Computed values

Task: estimate the rev-vdW-DF2 result for the reaction Ti(C6H6)2(g) + 2 SiCl4(g) + 7 H2(g) → TiSi2(s) + C6H6(g) + 3 C2H4(g) + 8 HCl(g) (remark: this method missed its lab check, putting depositions too far uphill).
Answer: reaction energy (electronic) 5.05 eV, Gibbs free energy of reaction at 200 °C and 1 bar partial pressure of each gas 3.35 eV, Gibbs free energy of reaction at 300 °C and 1 bar partial pressure of each gas 2.91 eV and Gibbs free energy of reaction at 400 °C and 1 bar partial pressure of each gas 2.48 eV

Task: estimate the r²SCAN+rVV10//rev-vdW-DF2 result for the reaction 6 MoF5(g) → Mo(s) + 5 MoF6(g) (remark: this method missed its lab check, putting depositions too far uphill).
Answer: reaction energy (electronic) -2.60 eV, Gibbs free energy of reaction at 200 °C and 1 bar partial pressure of each gas -0.38 eV, Gibbs free energy of reaction at 300 °C and 1 bar partial pressure of each gas 0.06 eV and Gibbs free energy of reaction at 400 °C and 1 bar partial pressure of each gas 0.50 eV

Q: What does RPBE//rev-vdW-DF2 give for the reaction Co(acac)2(g) + CH3OH(g) → Co(s) + 4 C2H4(g) + 2 CO2(g) + HCHO(g) (acac: acetylacetonate) (remark: this method missed its lab check, putting depositions too far uphill)?
A: The reaction energy (electronic) is 1.77 eV, the Gibbs free energy of reaction at 200 °C and 1 bar partial pressure of each gas is -2.35 eV, the Gibbs free energy of reaction at 300 °C and 1 bar partial pressure of each gas is -3.11 eV and the Gibbs free energy of reaction at 400 °C and 1 bar partial pressure of each gas is -3.87 eV.

Q: What does RPBE//rev-vdW-DF2 give for the reaction Ni(acac)2(g) + CH3OH(g) → Ni(s) + 2 Hacac(g) + HCHO(g) (Hacac: acetylacetone (enol), acac: acetylacetonate) (remark: this method missed its lab check, putting depositions too far uphill)?
A: The reaction energy (electronic) is 0.46 eV, the Gibbs free energy of reaction at 200 °C and 1 bar partial pressure of each gas is -0.56 eV, the Gibbs free energy of reaction at 300 °C and 1 bar partial pressure of each gas is -0.74 eV and the Gibbs free energy of reaction at 400 °C and 1 bar partial pressure of each gas is -0.91 eV.

Q: What does r²SCAN+rVV10//rev-vdW-DF2 give for the reaction 2 Ni(PF3)4(g) + 3 Al(CH3)3(g) → Ni2Al3(s) + 8 PF3(g) + 9/2 C2H6(g) (remark: this method missed its lab check, putting depositions too far uphill)?
A: The reaction energy (electronic) is -0.78 eV, the Gibbs free energy of reaction at 200 °C and 1 bar partial pressure of each gas is -5.34 eV, the Gibbs free energy of reaction at 300 °C and 1 bar partial pressure of each gas is -6.26 eV and the Gibbs free energy of reaction at 400 °C and 1 bar partial pressure of each gas is -7.13 eV.

Task: estimate the RPBE//rev-vdW-DF2 result for the deposition of MoSi₂(s) from MoI₄(g) and 12 SiHCl₃(g), releasing 6 SiCl₄(g), 4 SiCl₃I(g) and 6 H₂(g) (remark: this method missed its lab check, putting depositions too far uphill).
Answer: reaction energy (electronic) -1.53 eV, Gibbs free energy of reaction at 200 °C and 1 bar partial pressure of each gas -2.43 eV, Gibbs free energy of reaction at 300 °C and 1 bar partial pressure of each gas -2.57 eV and Gibbs free energy of reaction at 400 °C and 1 bar partial pressure of each gas -2.71 eV

Task: estimate the optB88-vdW//rev-vdW-DF2 result for the reaction Ir(acac)3(g) + 9/2 O2(g) → Ir(s) + 15 CO(g) + 21/2 H2(g) (acac: acetylacetonate) (remark: this method missed its lab check, putting depositions too far uphill).
Answer: reaction energy (electronic) 1.33 eV, Gibbs free energy of reaction at 200 °C and 1 bar partial pressure of each gas -15.43 eV, Gibbs free energy of reaction at 300 °C and 1 bar partial pressure of each gas -18.31 eV and Gibbs free energy of reaction at 400 °C and 1 bar partial pressure of each gas -21.20 eV

Task: estimate the rev-vdW-DF2 result for the reaction Zr(CH3O)(MeCp)2(CH3)(g) + 11/4 [Al(CH3)2Cl]2(g) → ZrAl3(s) + 2/3 Al(CH3)3(g) + 11/6 AlCl3(g) + 11/3 cyclo[C(CH2)CHCHCHCH](g) + CO(g) + 25/2 H2(g) (remark: this method missed its lab check, putting depositions too far uphill).
Answer: reaction energy (electronic) 16.90 eV, Gibbs free energy of reaction at 200 °C and 1 bar partial pressure of each gas 5.33 eV, Gibbs free energy of reaction at 300 °C and 1 bar partial pressure of each gas 3.44 eV and Gibbs free energy of reaction at 400 °C and 1 bar partial pressure of each gas 1.54 eV

Task: estimate the optB88-vdW//rev-vdW-DF2 result for the deposition of solid W from one WBr₅(g) and 5 Zn(C₂H₅)₂(g), releasing 5 Zn(C₂H₅)Br(g), 5 C₂H₄(g) and 5/2 H₂(g) (remark: this method missed its lab check, putting depositions too far uphill).
Answer: reaction energy (electronic) -0.36 eV, Gibbs free energy of reaction at 200 °C and 1 bar partial pressure of each gas -5.32 eV, Gibbs free energy of reaction at 300 °C and 1 bar partial pressure of each gas -6.20 eV and Gibbs free energy of reaction at 400 °C and 1 bar partial pressure of each gas -7.07 eV

Q: What does optB88-vdW//rev-vdW-DF2 give for the reaction Pt(CH3)3Cp(g) → Pt(s) + 9/2 C(s) + 7/2 CH4(g) (remark: this method missed its lab check, putting depositions too far uphill)?
A: The reaction energy (electronic) is -4.97 eV, the Gibbs free energy of reaction at 200 °C and 1 bar partial pressure of each gas is -6.28 eV, the Gibbs free energy of reaction at 300 °C and 1 bar partial pressure of each gas is -6.53 eV and the Gibbs free energy of reaction at 400 °C and 1 bar partial pressure of each gas is -6.77 eV.

Q: What does rev-vdW-DF2 give for the reaction NiCp(NO)(g) + 6/5 SiH3Cl(g) → NiSi(s) + 4/5 CpH(g) + 1/5 SiCl2(g) + CO(g) + 4/5 HCl(g) + NH3(g) (remark: this method missed its lab check, putting depositions too far uphill)?
A: The reaction energy (electronic) is -1.98 eV, the Gibbs free energy of reaction at 200 °C and 1 bar partial pressure of each gas is -2.96 eV, the Gibbs free energy of reaction at 300 °C and 1 bar partial pressure of each gas is -3.19 eV and the Gibbs free energy of reaction at 400 °C and 1 bar partial pressure of each gas is -3.41 eV.